Calculated properties

formula & theory & remark & result \\
\hline
PbSe(110) on CuGaSe2(101) & r²SCAN+rVV10 & - & work of separation 0.611 J m⁻²; d_min (film–substrate) 2.43 Å; interface dipole potential step ΔV -0.963 eV \\
P-3m1 HfS2(0001) on P-3m1 CaMg2As2(0001) & r²SCAN+rVV10 & - & work of separation 0.437 J m⁻²; d_min (film–substrate) 2.76 Å; interface dipole potential step ΔV 1.05 eV \\
SrN6(011) on SnSe(010) (Cmcm), lattice match 2 & r²SCAN+rVV10 & - & work of separation 0.252 J m⁻²; d_min (film–substrate) 3.02 Å; interface dipole potential step ΔV 0.102 eV \\
a-HfO2–Pb3Tc interface & r2SCAN & a learned potential made the glass; this method failed a lab check: effective work function on HfO₂ & gate electrode EWF 4.09 eV \\